Computed values

crystal, system, theory, remark, adsorption-induced deformation energy of the surface [eV], molecular deformation energy on adsorption [eV], E_int between the deformed adsorbate and surface [eV], nonlocal vdW term of the adsorption energy [eV]
WF6 adsorbed on α-cristobalite SiO2(101) with 4.9 Si-H per nm², "coverage 0.61 per nm², intact", r2SCAN+rVV10, -, 0.00, 0.00, -0.28, -0.20
"EtOH adsorbed on GaN(0001), with H on three in four of the top Ga atoms", "coverage 0.95 per nm², intact", r2SCAN+rVV10, the slab has an unscreened polarization field, 0.21, 0.06, -1.88, -0.26
SiH₃(NiPr₂) on 1 ML Cl-capped Si(111) (one Cl atop each top Si), "coverage 0.87 per nm², intact", r2SCAN+rVV10, "the gap nearly closes, so it's sensitive to the cell and method", 0.00, 0.00, -0.43, -0.33